DFT results

When LiZnP (space group F-43m) (-0.5% uniaxial strain along [001]) is calculated with PBEsol, the lowest optical phonon at the zone centre (negative if imaginary) is 237.3 cm⁻¹, the mean lattice thermal conductivity at 300 K is 9.973 W/(m K), the lattice thermal conductivity across the c axis at 300 K is 10.00 W/(m K), the lattice thermal conductivity along the c axis at 300 K is 9.921 W/(m K) and the mean lattice thermal conductivity at 300 K with a single isotope of each element is 10.19 W/(m K).